compound  space group  case  theory  remark  result
alpha-quartz silica  #154  Ge$_\text{Si}$–C$_\text{Si}$ complex, charge -1, spin 1/2, about C1 symmetry, nucleus: O with 1 Si at 1.60 Å and 1 Ge at 1.81 Å, 1.81 Å from the atom with the most spin  r2SCAN on HSE06 geometries  this charge is never the stable one; in a test radical the isotropic part was over 25% off the all-electron value  a$_{iso}$(¹⁷O) -58.5 MHz; ¹⁷O anisotropic HFCC A$_{aniso}$ (A∥ = A$_{iso}$ + 2A_aniso) -5.98 MHz
cassiterite (tin dioxide)  -  Fe$_\text{Sn}$, charge -1, spin 5/2, about D2h symmetry, nucleus: O with 2 Sn at 2.03 to 2.04 Å and 1 Fe at 2.04 Å, 2.04 Å from the atom with the most spin, mean of 4 alike  hybrid DFT (HSE06)  -  a$_{iso}$(¹⁷O) -12.0 MHz; ¹⁷O anisotropic HFCC A$_{aniso}$ (A∥ = A$_{iso}$ + 2A_aniso) -2.37 MHz; ¹⁷O NQCC 5.81 MHz; asymmetry parameter η 0.53; spin-up minus spin-down electron count in the atom's Voronoi cell 0.099 electrons; atomic s spin population ρ$_{s}$ (PAW sphere) 0.007 electrons
monoclinic gallium oxide  -  N$_\text{O}$–F$_\text{O}$ complex, charge +1, spin 1/2, on the O site with 3 Ga at a mean 1.91 Å and the O site with 3 Ga at a mean 1.87 Å, about C1 symmetry, nucleus: O with 3 Ga at 1.80 to 1.97 Å, 2.88 Å from the atom with the most spin  r2SCAN on HSE06 geometries  in a test radical the isotropic part was over 25% off the all-electron value  a$_{iso}$(¹⁷O) -8.81 MHz; ¹⁷O anisotropic HFCC A$_{aniso}$ (A∥ = A$_{iso}$ + 2A_aniso) -5.93 MHz
magnesium oxide  -  V$_\text{O}$–V$_\text{O}$ complex, charge +1, spin 1/2, about D2h symmetry, nucleus: O with 6 Mg at 2.05 to 2.12 Å, 2.09 Å from the atom with the most spin, mean of 4 alike  hybrid DFT (HSE06)  -  a$_{iso}$(¹⁷O) -6.18 MHz; ¹⁷O anisotropic HFCC A$_{aniso}$ (A∥ = A$_{iso}$ + 2A_aniso) -1.66 MHz; ¹⁷O NQCC -0.38 MHz; asymmetry parameter η 0.43; spin-up minus spin-down electron count in the atom's Voronoi cell 0.010 electrons; atomic s spin population ρ$_{s}$ (PAW sphere) 0.001 electrons
monoclinic hafnium oxide  #14  Mo$_\text{Hf}$, charge 0, spin 1, about C1 symmetry, nucleus: O with 2 Hf at 2.04 to 2.11 Å and 1 Mo at 2.05 Å, 2.05 Å from the atom with the most spin  PBEsol on HSE06 geometries  -  a$_{iso}$(¹⁷O) 2.67 MHz; ¹⁷O anisotropic HFCC A$_{aniso}$ (A∥ = A$_{iso}$ + 2A_aniso) -3.34 MHz; ¹⁷O NQCC -2.76 MHz; spin-up minus spin-down electron count in the atom's Voronoi cell 0.088 electrons
monoclinic ZrO2  P21/c  Fe on Zr's site, charge +2, spin 3, about C1 symmetry, nucleus: O with 1 Fe at 2.06 Å and 3 Zr at 2.12 to 2.24 Å, 2.06 Å from the atom with the most spin  DD-PBE0 on HSE06 geometries  -  a$_{iso}$(¹⁷O) -11.3 MHz; ¹⁷O anisotropic HFCC A$_{aniso}$ (A∥ = A$_{iso}$ + 2A_aniso) -2.86 MHz; ¹⁷O NQCC -1.90 MHz; spin-up minus spin-down electron count in the atom's Voronoi cell 0.121 electrons
alpha-alumina  #167  N$_\text{i}$, charge +2, spin 1/2, about C1 symmetry, nucleus: O with 1 N at 1.33 Å and 3 Al at 1.90 to 2.13 Å, 1.33 Å from the atom with the most spin  r2SCAN on HSE06 geometries  a lower, rearranged state exists; in a test radical the isotropic part was over 25% off the all-electron value  a$_{iso}$(¹⁷O) -17.7 MHz; ¹⁷O anisotropic HFCC A$_{aniso}$ (A∥ = A$_{iso}$ + 2A_aniso) -20.2 MHz
HZO  #7  V$_\text{O}$–V$_\text{Hf}$ complex, polar orthorhombic phase, Hf and Zr in alternate (001) planes, charge -1, spin 1/2, on the O site with 2 Hf and 1 Zr at a mean 2.11 Å, about C1 symmetry, nucleus: O with 2 Zr at 2.04 to 2.15 Å and 1 Hf at 2.07 Å, 2.72 Å from the atom with the most spin  DD-PBE0 on HSE06 geometries  this charge is never the stable one  a$_{iso}$(¹⁷O) -3.58 MHz; ¹⁷O anisotropic HFCC A$_{aniso}$ (A∥ = A$_{iso}$ + 2A_aniso) -2.85 MHz; ¹⁷O NQCC 2.07 MHz; spin-up minus spin-down electron count in the atom's Voronoi cell 0.015 electrons
rutile germanium dioxide  #136  N$_\text{O}$, charge +2, spin 1/2, about C1 symmetry, nucleus: O with 1 N at 1.41 Å and 3 Ge at 1.98 to 2.18 Å, 1.41 Å from the atom with the most spin  PBEsol on HSE06 geometries  this charge is never the stable one  a$_{iso}$(¹⁷O) -5.35 MHz; ¹⁷O anisotropic HFCC A$_{aniso}$ (A∥ = A$_{iso}$ + 2A_aniso) -13.2 MHz; ¹⁷O NQCC -12.1 MHz; spin-up minus spin-down electron count in the atom's Voronoi cell 0.067 electrons
bixbyite indium oxide  -  Co$_\text{In}$, charge 0, spin 2, on the In site with 6 O at a mean 2.18 Å, about S6 symmetry, nucleus: O with 1 Co at 2.06 Å and 3 In at 2.16 to 2.23 Å, 2.06 Å from the atom with the most spin, mean of 6 alike  hybrid DFT (HSE06)  -  a$_{iso}$(¹⁷O) -12.4 MHz; ¹⁷O anisotropic HFCC A$_{aniso}$ (A∥ = A$_{iso}$ + 2A_aniso) -4.27 MHz; spin-up minus spin-down electron count in the atom's Voronoi cell 0.114 electrons; atomic s spin population ρ$_{s}$ (PAW sphere) 0.006 electrons; p-orbital spin population in the atom's PAW sphere 0.095 electrons
zinc oxide  -  As$_\text{O}$, charge +1, spin 1, about C1 symmetry, nucleus: O with 4 Zn at 1.92 to 1.99 Å, 3.34 Å from the atom with the most spin  r2SCAN on HSE06 geometries  in a test radical the isotropic part was over 25% off the all-electron value  a$_{iso}$(¹⁷O) -10.6 MHz; ¹⁷O anisotropic HFCC A$_{aniso}$ (A∥ = A$_{iso}$ + 2A_aniso) -5.43 MHz
InGaZnO4  P2/m  Co on Ga's site, Ga and Zn ordered in rows, charge +1, spin 3/2, about Cs symmetry, nucleus: O with 1 Co at 1.84 Å and 3 In at 2.31 to 2.32 Å, 1.84 Å from the atom with the most spin  PBEsol on HSE06 geometries  the ground state is unsure  a$_{iso}$(¹⁷O) -3.43 MHz; ¹⁷O anisotropic HFCC A$_{aniso}$ (A∥ = A$_{iso}$ + 2A_aniso) 3.85 MHz; ¹⁷O NQCC -5.11 MHz; spin-up minus spin-down electron count in the atom's Voronoi cell 0.040 electrons
hafnium silicate  #141  H$_\text{i}$–V$_\text{O}$ complex, charge -2, spin 1/2, about C1 symmetry, nucleus: O with 1 Si at 1.62 Å and 2 Hf at 2.17 to 2.19 Å, 3.7 Å from the atom with the most spin  DD-PBE0 on HSE06 geometries  -  a$_{iso}$(¹⁷O) -11.5 MHz; ¹⁷O anisotropic HFCC A$_{aniso}$ (A∥ = A$_{iso}$ + 2A_aniso) -2.56 MHz; ¹⁷O NQCC -2.88 MHz; spin-up minus spin-down electron count in the atom's Voronoi cell 0.044 electrons